Calculated properties

Calculations on Bi2BaO6 in P-31m, #162 with HSE06, on the structure from r²SCANh, of the electrons alone, at long wavelengths yield a n (HSE06) of 1.924 and an optical birefringence from the HSE06 hybrid functional of 0.262.

With DFT (r2SCAN), we obtain for CoAs2O6 in P-31m, #162 a highest Γ-point phonon frequency without LO–TO splitting of 732 cm⁻¹, a strongest IR peak intensity normalized to the sum of all IR intensities of 44 %, an IR intensity of the strongest mode of 2689 km/mol per formula unit, a ΣI_IR/V (all modes) of 68.62 km/mol per Å³ and a frequency of the most intense IR-active mode of 548 cm⁻¹.

Calculations on Zr2BS in R-3m, #166 with G0W0@r²SCAN yield a G0W0 electron lifetime at 2 eV of 9.1 fs, an electron inelastic mean free path λ at 2 eV in the G0W0 approximation of 4.6 nm, an electron inelastic mean free path λ at 5 eV in the G0W0 approximation of 0.9 nm, a G0W0 hole lifetime at 2 eV of 6.9 fs and a G0W0 hole inelastic mean free path at 2 eV of 1.6 nm.

With phonons at Γ and the response to a field (r²SCAN), we obtain for Cu2ZnGeTeS3 in Cm a static permittivity entered in the AMSET transport calculation of 12.2 and an effective polar optical phonon energy of 33 meV.

With Boltzmann transport at a constant relaxation time (r²SCAN's bands fitted to HSE06's, with spin-orbit coupling), we obtain for half-Heusler NiScSb (temperature: 600, bands: hse06, doping: 19) an n-type Seebeck coefficient S (10¹⁹ cm⁻³, 600 K, CRTA) of -353 μV K⁻¹, an electron inertial (conductivity) effective mass at 600 K for n = 10¹⁹ cm⁻³ of 0.59 m0, a Fermi surface complexity factor at an electron concentration of 10¹⁹ cm⁻³ and 600 K of 5.7, an n-type PF_max (600 K, τ = 10 fs) of 49.8 μW/(cm K²), a (S²σ)_max for electron doping along the highest-PF axis (CRTA, τ = 10 fs, T = 600 K) of 49.8 μW/(cm K²) and an n-type PF_best/PF_worst at 600 K and the optimal doping for the best axis of 1.0.

With DFT (r2SCAN), we obtain for Ti6Sc2O in P-3m1, #164 a shear modulus of 56 GPa and a Young's modulus of 143 GPa.

Calculations on BiPtBa in P-6m2, #187 with r²SCAN+rVV10, with independent particles yield an extinction coefficient k of the film at 365 nm of 1.72 and a refractive index n of the film at 365 nm of 2.61.

Calculations on Sn3Hg2Ac2 in C2/m, #12 with DFT (r2SCAN) yield a net magnetization of 0.00 μB per atom.

Calculations on a (100) slab of D03 GaFe3 in Fm-3m, #225 with DFT (r2SCAN) yield a surface energy σ of 2.07 J m-2.

Calculations on VTi3 in Cmcm, #63 with DFT (r2SCAN) yield a shear modulus of 39 GPa and a Young's modulus of 104 GPa.

Calculations on a (01-12) slab of In5MgS8 in R-3m, #166 with DFT (r2SCAN) yield a surface energy σ of 0.34 J m-2.

With Boltzmann equation in r²SCAN+rVV10, we obtain for Zn5Se4S in R3m, #160 a wave-like tunneling fraction of the lattice thermal conductivity at 300 K from the Boltzmann transport equation with r2SCAN of 1.00 %, a ratio of maximum to minimum directional lattice thermal conductivity at 300 K from the Boltzmann transport equation with the r2SCAN functional of 1.16, a lowest directional κ_L at 300 K (r2SCAN, phonon BTE) of 13.68 W/m·K, an average frequency-normalised phonon linewidth at 300 K (Boltzmann transport, r2SCAN) of 1.40 % and a lattice thermal conductivity (κ_xx + κ_yy + κ_zz)/3 at 300 K (r2SCAN, BTE) of 15.19 W/m·K.